Formula	Symmetry	System	Method	Remark	Result
monoclinic HfO2	-	As in an interstitial position, in the lowest form on its migration path	DFT-PBEsol	not checked against measurements	relaxation volume (charge -1, Fermi level at the valence band top) 12.5 Å³; relaxation volume (charge -1, Fermi level at the conduction band bottom) 11.0 Å³
4H-SiC	-	Ni in an interstitial position, in its lowest form at each charge	hybrid DFT (HSE06)	not checked against measurements	relaxation volume (charge +1, Fermi level at the valence band top) 9.4 Å³; relaxation volume (charge +1, Fermi level at the conduction band bottom) 9.8 Å³; slope of the formation energy with tensile biaxial strain in the (001) plane (charge +1, Fermi level at the valence band top) -282 meV/%; slope of the formation energy with tensile strain under uniaxial stress along [100] (charge +1, Fermi level at the valence band top, minimum over orientations) -116 meV/%; slope of the formation energy with tensile strain under uniaxial stress along [100] (charge +1, Fermi level at the valence band top, maximum over orientations) -102 meV/%
diamond cubic Si	Fd-3m	Sn in an interstitial position, in the lowest form on its migration path	DFT (r2SCAN)	this method missed its lab check	relaxation volume (charge +2, Fermi level at the valence band top) 23.6 Å³; relaxation volume (charge +2, Fermi level at the conduction band bottom) 17.9 Å³
beta-Si3N4	-	O-Al pair (O(i)–Al(Si)), in its lowest form at each charge	DD-r2SCAN	not checked against measurements	relaxation volume (charge +1, Fermi level at the valence band top) 7.4 Å³; relaxation volume (charge +1, Fermi level at the conduction band bottom) 9.7 Å³
wurtzite AlN	P63mc	interstitial N next to interstitial N, in its lowest form at each charge	DFT (r2SCAN)	not checked against measurements	relaxation volume (charge 0) 18.2 Å³; slope of the formation energy with tensile biaxial strain in the (001) plane (charge 0) -342 meV/%; slope of the formation energy with tensile strain under uniaxial stress along [100] (charge 0, minimum over orientations) -172 meV/%; slope of the formation energy with tensile strain under uniaxial stress along [100] (charge 0, maximum over orientations) -22 meV/%